{"formula": "fluorinated monoclinic HfO2(001) with 7.6 × 10¹⁴ bridging F atoms/cm²", "case": "surface Hf atom (bonded to 4 O and 2 F, and to F of the adsorbate; 1.0 Å below the adsorbate-free surface's top heavy atom) beside intact adsorbed SiF4, adsorbed at an areal density of 0.95/nm²", "xc": "PBEsol ΔSCF on r2SCAN+rVV10 geometries", "remark": "its lab check passed, but had no case like this; one of several forms of this termination; the surface is metastable, as it has a lower form; its calibration, in a metal, may not carry over; at best metastable, as a reacted form is lower; less sure for a transition metal in a compound", "binding energy E_b of the hafnium 4f7/2 level with respect to the vacuum level of the surface without adsorbates (calibrated to one measured line) [eV]": 22.97}
{"formula": "clean In0.5Ga0.5As(110) surface", "case": "Hf atom (bonded to 4 Cl, and to As of the surface) of intact adsorbed HfCl4, adsorbed at an areal density of 0.69/nm²", "xc": "PBEsol ΔSCF on r2SCAN+rVV10 geometries", "remark": "its lab check passed, but had no case like this; the alloy is an ordered stand-in; its calibration, in a metal, may not carry over; less sure, as electrons probably drifted into a level that the hole pulls down; less sure for a transition metal in a compound", "binding energy E_b of the hafnium 4f7/2 level with respect to the vacuum level of the surface without adsorbates (calibrated to one measured line) [eV]": 21.45}